## (2×1) Si(100) with Cl on every dimer atom, one each, etch step (*Ge)SiCl3 + HCl(g) → *GeH + SiCl4(g) (HCl breaking the last Si-Ge back bond; once the site has reacted with 2 Cl2; Ge in place of two of the site's Si neighbours), 1.18 nm² cell
r2SCAN+rVV10 results
remark: not checked against measurements; includes the strain of a crowded layer
E_ads before reaction (negative = bound): -0.21 eV

## hydroxylated (0001) surface of α-quartz SiO2 with 9.7 geminal Si-OH groups per nm², etch step (*O)2SiF2 + NH3(g) → (*O)SiF2(NH2) + *OH (NH3 breaking the Si-O back bond), 1.44 nm² cell
HSE06-D3(BJ)//r2SCAN+rVV10 with a ωB97M-V cluster correction results
remark: not checked against measurements
adsorption energy E_ads before reaction (negative = exothermic): -0.78 eV
product energy relative to the separated reactants: 0.60 eV